formula, symmetry, theory, vt (polycrystal) [km s⁻¹], ΘD (elastic) [K]
Al5P3Sb2, I-4m2, r²SCAN, 3.588, 412.9
TiSi, Cmcm, GGA-PBEsol, 4.725, 639.6
Fe2Ni3Ag, P4/mmm, GGA-PBEsol, 2.858, 419.8
Ba2SrMgAg2, I4/mmm, PET-MAD-S 1.6 (machine-learned potential), 1.629, 166.3